formula; symmetry; theory; result
RbKCuCl4; P21/m; r²SCAN+rVV10; "electron DOS mass mde 12 m₀; NC (300 K) 1.1e+21 cm^-3; gap to the next-higher conduction band in the same spin channel 0.00 eV; effective mass of a hole (m*h) 47 m₀; m*_DOS,h 16 m₀; effective valence band density of states (300 K) 1.6e+21 cm^-3"
C6H14AgClN2O4; P21/m; r²SCAN+rVV10; "electron DOS mass mde 2.5 m₀; NC (300 K) 1e+20 cm^-3; energy offset of the second conduction band from the first 0.05 eV; effective mass of a hole (m*h) 5.4 m₀; m*_DOS,h 7.7 m₀; effective valence band density of states (300 K) 5.4e+20 cm^-3"
Na3B3O4(OH)4; Cc; r2SCAN; "electron DOS mass mde 0.55 m₀; NC (300 K) 1e+19 cm^-3; energy offset of the second conduction band from the first 2.12 eV; effective mass of a hole (m*h) 14 m₀; m*_DOS,h 16 m₀; effective valence band density of states (300 K) 1.5e+21 cm^-3"
SrNi2S3; P41212; r2SCAN; "electron DOS mass mde 5.4 m₀; NC (300 K) 3.1e+20 cm^-3; energy offset of the second conduction band from the first 0.00 eV; effective mass of a hole (m*h) 1.8 m₀; m*_DOS,h 1.8 m₀; effective valence band density of states (300 K) 5.9e+19 cm^-3"
C26H16N4O4; P-1; r²SCAN+rVV10; "electron DOS mass mde 5.7 m₀; NC (300 K) 3.4e+20 cm^-3; energy offset of the second conduction band from the first 1.82 eV; effective mass of a hole (m*h) 6.1 m₀; m*_DOS,h 4.6 m₀; effective valence band density of states (300 K) 2.5e+20 cm^-3"
barium gallate; C2; r2SCAN; "electron DOS mass mde 0.41 m₀; NC (300 K) 6.6e+18 cm^-3; energy offset of the second conduction band from the first 2.25 eV; effective mass of a hole (m*h) 11 m₀; m*_DOS,h 12 m₀; effective valence band density of states (300 K) 1.1e+21 cm^-3"
KNaPaBr6; P-31c; r²SCAN+rVV10; "electron DOS mass mde 24 m₀; NC (300 K) 2.9e+21 cm^-3; gap to the next-higher conduction band in the same spin channel 0.00 eV; energy separation to the opposite-spin conduction band minimum 0.40 eV; m*_DOS,h 23 m₀; effective valence band density of states (300 K) 2.8e+21 cm^-3"
Ba3BeON2; P4/mmm; r2SCAN; "electron DOS mass mde 0.74 m₀; NC (300 K) 1.6e+19 cm^-3; energy offset of the second conduction band from the first 0.99 eV; effective mass of a hole (m*h) 1.0 m₀; m*_DOS,h 2.7 m₀; effective valence band density of states (300 K) 1.1e+20 cm^-3"
KBaCrO4; Pnma; r²SCAN+U; "electron DOS mass mde 3.9 m₀; NC (300 K) 1.9e+20 cm^-3; gap to the next-higher conduction band in the same spin channel 0.00 eV; energy separation to the opposite-spin conduction band minimum 0.85 eV; effective mass of a hole (m*h) 3.7 m₀; m*_DOS,h 2.3 m₀"
Ag2PbGeS4; Ama2; r2SCAN; "electron DOS mass mde 2.1 m₀; NC (300 K) 7.8e+19 cm^-3; energy offset of the second conduction band from the first 0.00 eV; effective mass of a hole (m*h) 0.98 m₀; m*_DOS,h 1.7 m₀; effective valence band density of states (300 K) 5.5e+19 cm^-3"
Mg2NbBO6; Pnma; r2SCAN; "electron DOS mass mde 6.2 m₀; NC (300 K) 3.9e+20 cm^-3; energy offset of the second conduction band from the first 0.00 eV; effective mass of a hole (m*h) 4.2 m₀; m*_DOS,h 6.4 m₀; effective valence band density of states (300 K) 4.1e+20 cm^-3"
Sr3LaMn2W2O12; P1; r²SCAN+U; "electron DOS mass mde 4.9 m₀; NC (300 K) 2.7e+20 cm^-3; gap to the next-higher conduction band in the same spin channel 0.03 eV; effective mass of a hole (m*h) 8.6 m₀; m*_DOS,h 10 m₀; effective valence band density of states (300 K) 8.2e+20 cm^-3"